Compound & Symmetry & System & Theory & Remark & net magnetic moment μ [μB per atom] \\
\hline
ZrMnGe2 & P4/nmm & (101) surface, 10.4 Å film & LDA & - & 0.71 \\
MnCo5 & P4/mmm & - & HSE06 & doubtful & 2.14 \\
CeAgSi2 & Cmcm & - & HSE03 & - & 0.25 \\
Fe3Pt4Ni4 & Immm & - & PBEsol & - & 1.11 \\
TlFeBr4(001) surface & Pnna & 15.2 Å film & r2SCAN & not the ground state & 0.83 \\
Fe4CoSi(101) surface & P4/mmm & 10.6 Å film & r2SCAN & - & 2.02 \\
Mn4FePtNi4(110) surface & P4/m & 14.1 Å film & PBEsol & doubtful: the cells may differ in a second way, such as a distortion that only some of them made, so their differences needn't come from the stated change & 2.09 \\
MnBiSe2Br & - & (001)-cut slab, about 13 Å thick & PBEsol & not the ground state & 0.99 \\
CrClBr2 & C2/m & 2D form, 1 layer & r2SCAN+rVV10+SOC & - & 0.75 \\
CdMn2Br6 & P-31m & 2D form, 2 layers & BEEF-vdW & - & 1.11 \\
Ba2HoTaO6 & Fm-3m & (110) surface, 5.9 Å film & HSE06 & - & 0.40 \\
Ti3MoAlCo & Amm2 & - & PBEsol & - & 0.03 \\